rev-vdW-DF2//r²SCAN+rVV10 run on SiMe3(NMe2) adsorbed on bare monoclinic ZrO2(001), coverage 0.93 per nm², intact (remark: not checked against measurements; the surface is metastable, as it has a lower form; a bond of the surface opens) finished: adsorption energy E_ads (negative = exothermic) = -1.44 eV
r²SCAN-D4/SMD//B3LYP-D4 run on aqueous-phase Si–O bond scission in the SiO₂ cluster model Si(OSiH₃)₂(OH)-OH by HO₂⁻ without O–O cleavage in the anion, 3 further explicit waters, etchant at 1 mol/L, associative path (remark: this method missed its lab check; in ωB97M-V/SMD it lies below a neighboring minimum, so is no barrier from that side) finished: ΔG‡(TS2, H transfer) measured from the separated reactants at 25 °C = 31.0 kJ mol⁻¹
LAK on r²SCAN geometries run on amorphous Ga-Zn mixed oxide with a molar Ga-to-Zn ratio of 5:1, O atom (bonded to 3 Ga; 2.87 Å from the defect) at interstitial H (charge -1; as a hydroxyl; nearest metals Zn at 2.5 Å, Ga at 2.5 Å, Ga at 2.5 Å, Ga at 2.6 Å and Ga at 2.8 Å) (remark: such values missed their lab check; a learned potential made the glass; metals trap two of the electrons; includes a lasting rearrangement of the glass) finished: C_Q (e²qQ/h) of ¹⁷O = 4.75 MHz
optB88-vdW//rev-vdW-DF2 run on surface reaction HN(CH₃)₂_ads → N(CH₃)₂_ads + H_ads on single-crystal Pt(111) (remark: not checked against measurements) finished: ΔE_rxn (species adsorbed separately) = 0.74 eV
LAK on r²SCAN geometries run on amorphous In-Zn mixed oxide with a molar In-to-Zn ratio of 1:2, Zn atom (bonded to 3 O and 1 H; to 4 O without the defect; 1.83 Å from the defect) at an O vacancy holding one H (charge +1; as H on metal; the missing O was bonded to 4 Zn; nearest metals Zn at 1.9 Å, Zn at 1.9 Å, Zn at 2.4 Å, Zn at 3.1 Å and Zn at 3.2 Å) (remark: such values missed their lab check; a learned potential made the glass) finished: ⁶⁷Zn quadrupole coupling constant (C_Q) = -25.4 MHz
r²SCAN ΔSCF on r²SCAN+rVV10 geometries run on hydroxylated monoclinic HfO₂(1̄11) surface (2.3 terminal OH/nm², 2.3 bridging OH/nm²), surface Hf atom (bonded to 6 O, and to N of the adsorbate; 1.5 Å below the adsorbate-free surface's top heavy atom; one of 2 alike) beside intact adsorbed SiH2(NEt2)2, coverage 0.57 per nm² (remark: its lab check passed, but had no case like this; its calibration, in a metal, may not carry over; less sure for a transition metal in a compound) finished: Hf 4f7/2 core ionization energy (relative to the vacuum level of the surface with no adsorbate, calibrated using one experimental peak) = 21.35 eV
BEEF-vdW on rescaled rev-vdW-DF2 geometries run on outward migration of atomic sulfur at the silicon-terminated (101̄2) surface of NbSi₂, 1.0 S atoms/nm², from its most stable site 2.15 to 4.3 Å deep to that up to 2.15 Å deep (remark: not checked against measurements; metastable, as a structure with a displaced host atom lies over 1 eV lower; the saddle leads to a state with a displaced host atom; not the effective barrier, as the route passes a lower minimum that would trap the atom) finished: saddle-point energy relative to the initial site, ZPE not included = 0.14 eV
HISS run on SiO₂ on biaxially strained Si₀.₅Ge₀.₅(001) (in-plane lattice constant of Si), Si dangling bond (backed by two Si and one Ge, a centre of the Pb family) near the interface, 0.9 Å into the Si0.5Ge0.5 from interface 1, total charge 0, reaction: Si• + HCl → Si-Cl + H (remark: one path at one site in one model; the released atom ends up bonded, not free; the products have a lower arrangement; not checked against measurements) finished: energy of the final state with respect to the neutral dangling bond plus free HCl = 0.22 eV
r2SCAN meta-GGA run on amorphous Ga-Zn mixed oxide with a molar Ga-to-Zn ratio of 1:1, Ga atom (bonded to 4 O; 3.35 Å from the defect) at an O vacancy holding two H (charge 0; as two H on metals; the missing O was bonded to 2 Ga and 1 Zn; nearest metals Ga at 1.8 Å, Zn at 2.0 Å, Zn at 3.0 Å, Zn at 3.1 Å and Ga at 3.2 Å) (remark: not checked against measurements; a learned potential made the glass; includes a lasting rearrangement of the glass; with the core hole its sign may differ) finished: Ga 1s XPS binding energy shift (initial-state approximation) referenced to the mean of all Ga sites in the defect-free film = -0.09 eV, Ga 1s binding energy shift in the initial-state approximation, relative to the same atom without the defect = -0.06 eV
HISS run on In_Hf defect near the interface between amorphous HfO₂ and the amorphous InGaZn₄O₇ beneath it, 1.1 Å into the amorphous HfO2 from interface 2, at a site bonded to 6 O (remark: one site in one model; a metastable level in HSE06; not converged with the cell's size; the same calculation in HSE06 missed its lab check) finished: Et − Ev (0/-1), a-InGaZn₄O₇ = 1.51 eV
r2SCAN meta-GGA run on InP [F4̄3m, no. 216], O_P at the In core of the 30° Shockley partial dislocation, Burgers vector 1/6⟨112⟩, line along ⟨110⟩, glide plane (111), core structure: glide set, with its core atoms paired along the line, one defect per 16.7 Å of line (remark: this method missed its lab check in Si; includes the potential of a charged line, which depends on the cell) finished: binding energy to the dislocation (positive = attractive) at a Fermi level 0.56 eV above the VBM = 0.77 eV, binding energy to the dislocation (positive = attractive) at a Fermi level 1.01 eV above the VBM = 0.62 eV
harmonic transition-state theory on r²SCAN+rVV10//rev-vdW-DF2 run on H loss from cyclic CH₂CH₂CH₂CHCH* to cyclic CH₂CH₂CHCHCH* and adsorbed H on Al-terminated Ni₂Al₃(101̄1) (remark: the same calculation in rev-vdW-DF2 missed its lab check on barriers) finished: log10 of the forward rate coefficient in s⁻¹ at 200 °C = 3.5, log10 of the forward rate coefficient in s⁻¹ at 300 °C = 5.2, log10 of the forward rate coefficient in s⁻¹ at 400 °C = 6.4, lg(k_rev/s⁻¹) at 300 °C, site-normalised, unit coverages = 4.2, log10 of the reactive sticking probability at 300 °C = 0.0
PW6B95-D3(BJ)//ωB97X-D3(BJ) run on the gas-phase reaction MoH2Cp2 + SiCl(OSiH3)3 → MoHCp2Cl + SiH(OSiH3)3, second reactant: a molecular model of a chloride; surface modeled: silica (remark: not checked against measurements) finished: 298 K activation enthalpy for the singlet channel measured from the separated-reactant asymptote = 122.5 kJ mol⁻¹
PBEsol on HSE06 geometries run on (001)-oriented monoclinic HfO₂ on amorphous SiO₂, O vacancy (charge -1; spin moment 1 μB; 0.6 Å into the amorphous SiO2 from the interface; nearest its centre are Si at 1.4 Å, Hf at 1.9 Å and O at 2.1 Å) in a stack (remark: atoms' shifts narrowly missed their lab check; one small model of the interface) finished: initial-state Si 2p BE with the defect minus that without it, for one atom 1.4 Å from the defect center = -0.91 eV, initial-state Hf 4f BE with the defect minus that without it, for one atom 1.9 Å from the defect center = -0.93 eV, initial-state O 1s BE with the defect minus that without it, for one atom 2.1 Å from the defect center = -0.38 eV, initial-state O 1s BE with the defect minus that without it, for one atom 2.6 Å from the defect center = 0.14 eV, defect-induced ΔEB(O 1s) (initial state, averaged over 2 atoms 2.7 Å from the defect center, lower of 2 distinct values there) = -0.38 eV, initial-state O 1s core-level shift (CLS) in binding energy due to the defect for a single atom at 2.7 Å from its centre (higher in value of 2 inequivalent sites there) = -0.19 eV
RPBE//r²SCAN+rVV10 run on hydroxylated α-cristobalite SiO₂(101) (single silanols, 4.9 OH/nm²), reaction O-H* + SiH2(NMe2)2 → O-SiH2(NMe2)* + HNMe2 (first ligand exchange), 1.63 nm² cell (remark: r2SCAN+rVV10 missed its lab check on barriers; other bonds change too; the saddle may be that of another motion) finished: highest minimum-to-saddle barrier = 0.55 eV, E(TS) − E(separated reactants) = 0.61 eV, back-reaction barrier, largest climb from a minimum to a saddle point = 1.33 eV, effective barrier with desorption included (largest climb from any state to a later one along the reaction path) = 0.61 eV
HSE06 on r²SCAN+rVV10 geometries run on polar orthorhombic (Pca21) HfO₂ with La on 6.25% of the cation sites and Nb on 6.25% of the cation sites, (001) film at -2% biaxial strain, one quasi-random Hf28La2Nb2O64 cell, uniform polarization reversal through the tetragonal structure finished: computed electronic band gap (at the transition state) = 4.75 eV
rev-vdW-DF2 run on SiFN(CH3)2 adsorbed on Si/Ti-terminated C54-TiSi2(131) (axes a < b < c) finished: intramolecular Si–F bond length of the adsorbed species = 1.74 Å
r2SCAN meta-GGA run on As vacancy near the Al₂O₃/Ga-terminated GaAs(001) interface, 7.6 Å into the GaAs from interface 1, the upper cation-terminated (001) face of GaAs against Al2O3, at a site bonded to 4 Ga (remark: one site in one model; a metastable level in HSE06; the defect moves or rebonds away from this site; not converged with the cell's size; the same calculation in HSE06 missed its lab check) finished: thermodynamic charge-state transition energy (-2/-3) from the valence band top of GaAs = 0.53 eV
binary-encounter-Bethe (BEB) theory on G0W0 levels//ωB97X-D3(BJ) run on gaseous Hf(NMe2)4, name: tetrakis(dimethylamido)hafnium (TDMAH) (remark: not checked against measurements) finished: k_ion (Maxwellian electrons, kBT = 2 eV) = 1.9e-15 m³/s, k_ion (Maxwellian electrons, kBT = 3 eV) = 1.2e-14 m³/s, k_ion (Maxwellian electrons, kBT = 5 eV) = 6.3e-14 m³/s, k_ion (Maxwellian electrons, kBT = 10 eV) = 3e-13 m³/s
r2SCAN meta-GGA run on amorphous In-Ga mixed oxide with a molar In-to-Ga ratio of 2:1, Ga atom (bonded to 4 O; 2.82 Å from the defect) at interstitial H (charge +1; as a hydroxyl; nearest metals In at 2.5 Å, Ga at 2.6 Å, In at 2.6 Å, Ga at 2.8 Å and In at 2.8 Å) (remark: not checked against measurements; a learned potential made the glass; without the cell's charged background, about 0.2 eV higher per unit of positive charge; with the core hole its sign may differ) finished: Ga 1s XPS binding energy shift (initial-state approximation) referenced to the mean of all Ga sites in the defect-free film = 0.08 eV, Ga 1s binding energy shift in the initial-state approximation, relative to the same atom without the defect = 0.05 eV
CCSD(T)//ωB97X-D3(BJ) run on the gas-phase dissociative electron attachment e⁻ + MoFCl5 → MoFCl4⁻ + Cl (remark: not checked against measurements; a large triples correction) finished: 0 K thermochemical threshold energy = -2.75 eV
LAK on r²SCAN geometries run on diamond (Fd-3m) with Ga on 3.12% of the C sites (5.5×10²¹ cm⁻³), periodic array of neutral dopants, at the undoped r2SCAN lattice, no spin-orbit coupling (remark: not checked against measurements; its carriers are neither clearly free nor bound; the valence band edge is ill-defined) finished: mean Ga-p state energy in the valence band, E − E_VBM = -0.40 eV, bottom of the Ga p level in the valence band (above the valence band edge) = -0.66 eV, E_top of the Ga p valence-band level, E − E_VBM = -0.04 eV, filling of the Ga p level in the valence band = 100 %, share on Ga of the Ga p level in the valence band = 28 %
DFT-LDA run on perovskite BaZrO3 with 1 Sc for Zr and 1 Nb for Zr in 8 formula units, lowest arrangement found, stress-free, space group C2/m (remark: not checked against measurements) finished: computed electronic band gap = 2.60 eV
harmonic transition-state theory on optB88-vdW//rev-vdW-DF2 run on reaction Ni(EtCp)2* → Ni(EtCp)* + (EtCp)* on Ni/Si-terminated NiSi(111) precovered with 1.3 (EtCp) per nm², 1.54 nm² cell (remark: the same calculation in rev-vdW-DF2 missed its lab check on clean surfaces' barriers; DFT didn't follow the whole path) finished: log10 of the forward rate coefficient in s⁻¹ at 200 °C = -0.7, log10 of the forward rate coefficient in s⁻¹ at 300 °C = 1.7, log10 of the forward rate coefficient in s⁻¹ at 400 °C = 3.3, lg(k_rev/s⁻¹) at 300 °C, site-normalised, unit coverages = -18.5